Q: What does r²SCAN give for Fe3Ni (P4/mmm, No. 123)?
A: The optical reflectivity R at 450 nm is 58 %, the optical reflectivity R at 550 nm is 61 %, the optical reflectivity R at 633 nm is 57 % and the optical reflectivity R at 650 nm is 58 %.

Q: What does r²SCAN give for AuGaSr (Imm2, No. 44)?
A: The optical reflectivity R at 450 nm is 60 %, the optical reflectivity R at 550 nm is 57 %, the optical reflectivity R at 633 nm is 54 % and the optical reflectivity R at 650 nm is 55 %.

Task: estimate the r²SCAN result for Rh3SiY4 (Pmm2, No. 25).
Answer: optical reflectivity R at 450 nm 55 %, optical reflectivity R at 550 nm 58 %, optical reflectivity R at 633 nm 58 % and optical reflectivity R at 650 nm 59 %

Task: estimate the r²SCAN result for Ir3La2Sn4Zn (P-4m2, No. 115).
Answer: optical reflectivity R at 450 nm 39 %, optical reflectivity R at 550 nm 48 %, optical reflectivity R at 633 nm 50 % and optical reflectivity R at 650 nm 51 %

Q: What does r²SCAN give for RuZn5Zr6 (Cmmm, No. 65)?
A: The optical reflectivity R at 450 nm is 52 %, the optical reflectivity R at 550 nm is 57 %, the optical reflectivity R at 633 nm is 56 % and the optical reflectivity R at 650 nm is 56 %.

Task: estimate the r²SCAN result for Au2MgTi (Fm-3m, No. 225).
Answer: optical reflectivity R at 450 nm 41 %, optical reflectivity R at 550 nm 45 %, optical reflectivity R at 633 nm 46 % and optical reflectivity R at 650 nm 46 %

Task: estimate the r²SCAN result for CaCu4Sb2 (R-3m, No. 166).
Answer: optical reflectivity R at 450 nm 46 %, optical reflectivity R at 550 nm 49 %, optical reflectivity R at 633 nm 48 % and optical reflectivity R at 650 nm 48 %

Q: What does r²SCAN give for Cu4Ga7La3 (C2/m, No. 12)?
A: The optical reflectivity R at 450 nm is 56 %, the optical reflectivity R at 550 nm is 59 %, the optical reflectivity R at 633 nm is 60 % and the optical reflectivity R at 650 nm is 61 %.

Q: What does r²SCAN give for Ag2CaGa2 (P4/nmm, No. 129)?
A: The optical reflectivity R at 450 nm is 69 %, the optical reflectivity R at 550 nm is 78 %, the optical reflectivity R at 633 nm is 81 % and the optical reflectivity R at 650 nm is 80 %.

Q: What does r²SCAN give for Ge4Ir4Mg3 (Immm, No. 71)?
A: The optical reflectivity R at 450 nm is 45 %, the optical reflectivity R at 550 nm is 47 %, the optical reflectivity R at 633 nm is 52 % and the optical reflectivity R at 650 nm is 53 %.

Task: estimate the r²SCAN result for TiZn2Zr (P4/mmm, No. 123).
Answer: optical reflectivity R at 450 nm 53 %, optical reflectivity R at 550 nm 54 %, optical reflectivity R at 633 nm 57 % and optical reflectivity R at 650 nm 57 %

Task: estimate the r²SCAN result for Zr4AuGa3 (Pmm2).
Answer: optical reflectivity R at 450 nm 41 %, optical reflectivity R at 550 nm 42 %, optical reflectivity R at 633 nm 48 % and optical reflectivity R at 650 nm 49 %